Ba2PtCuZn6 (R-3m), (10-10) surface, 7.6 Å film by r2SCAN+SOC → work function Φ 2.91 eV
Ag4Cu (P4/mmm), (101) surface, 8.4 Å film by vdW-DF3-opt1 → work function Φ 4.58 eV
YScAgCu, (110) film, about 10 Å thick by HSE → work function Φ 3.42 eV
AgAuSn(110) (F$\bar{4}$3m), 11.3 Å film by mBEEF → work function Φ 4.56 eV
zirconium monogermanide(110) (Pnma), 3.4 Å film by r2SCAN+D3(BJ) → work function Φ 3.71 eV
WRu$_{5}$, (10$\bar{1}$0) slab, about 8 Å thick ({11-20} on the underlying hexagonal axes) by LDA → work function Φ 4.47 eV
TaRh$_{2}$Al, (110) slab, about 10 Å thick, with In for the outermost Al by GGA-PBEsol → work function Φ 4.59 eV
dinickel silicide(100) (P4/nmm), 5.1 Å film by LDA → work function Φ 4.97 eV [measured: Ni2Si (Pnma): work function = 4.9 eV]